Simulation summary

With DFT-PBEsol, we obtain for a nitrogen atom occupying a carbon lattice site (6-fold site) in Sc4C3 (space group R-3m, #166) (8.33% N doping) a calculated HOMO-LUMO energy gap ΔE_HL of 0.000 eV.
Calculations on In2GaP2Sb(11-20) surface (space group P3m1, #156) (6.4 Å thick) with DFT-PBE yield an E_surf of 0.41 J/m^2.
With DFT (LDA), we obtain for a neutral vacancy on the oxygen sublattice (site 3 of 4) in ordered Ba0.5Sr0.5RuO3 (space group Amm2, #38) (30-atom cell, μ_i = μ_i(pure element)) (remark: doubtful: it includes the strain energy of another functional's geometry) a defect formation energy of 4.27 eV.
Calculations on a sheet of InSbSeTe2 (space group R3m) (1 layer) with PBE+D3(BJ) (remark: doubtful) yield an electron affinity χ of 4.90 eV.
Calculations on the (100) surface of InGa2Sb3 (space group I-4m2) (8.7 Å film) with DFT (LDA) yield an average distance from each atom to its closest neighbor of 2.652 Å, a slab thickness between the outermost nuclei of 7.236 Å and a minimum atomic pair distance r_min of 2.603 Å.
With DFT (r2SCAN), we obtain for TaSi3C4(11-20) surface (space group P3m1, #156) (7.9 Å thick) a WF of 4.17 eV.
Calculations on Na3Au (space group Fm-3m) with PET-OMat-S (machine-learned potential) (remark: doubtful: the cell and its end members may not have kept one structure) yield a mixing energy relative to Au and Na in the Im-3m structure of -187.2 meV/atom.
Calculations on Ti3CN2 (space group P-3m1, #164) with PW91 yield a density of states N(E) averaged over approximately E_F ± 0.4 eV of 0.372 states/eV per atom.
Calculations on the (10-10) surface of MgCo2 (space group P63/mmc) (8.2 Å film) with EAM (force field) yield an E_surf of 1.08 J/m^2.
Calculations on SiCO4(110) surface (space group C2221, #20) (4.4 Å thick) with MACE-MPA-0 (machine-learned potential) yield an E_surf of 0.57 J/m^2.
Calculations on ZrMo3Te8 (space group Pm) with rVV10 yield a lattice parameter a of 6.652 Å, a unit-cell parameter b of 3.585 Å and a cell parameter along the c axis of 13.73 Å.
With DFT-PBEsol, we obtain for MgCd2TeS2 (space group Cc, #9) (remark: doubtful: it relaxed to a cell whose proportions differ from the given one's by over 8%) a formation energy per atom of -0.75 eV/atom.
Calculations on ordered Hf1.5Zr2.5CN3 (space group Pm, #6) with WC yield a density of states N(E) averaged over approximately E_F ± 0.4 eV of 0.281 states/eV per atom.
With DFT-PBEsol, we obtain for theta-alumina(001) surface (5.4 Å thick) (remark: doubtful: it includes the strain energy of another functional's geometry) an E_surf of 1.52 J/m^2. When Al2O3 (phase not stated) is measured, the mean surface energy is 0.905 J/m² (polycrystal).
Calculations on In substituting for Al in AlGa3O6 (space group R3) (1 in 4) with PET-OMat-S+D3(BJ) (machine-learned potential) yield a substitution energy of 4.28 eV.
Calculations on a neutral nitrogen-on-carbon antisite defect in Zr3CN2 (space group P-3m1, #164) (cell size N_atoms = 36) with DFT-PBEsol yield a density of states N(E) averaged over approximately E_F ± 0.4 eV of 0.276 states/eV per atom.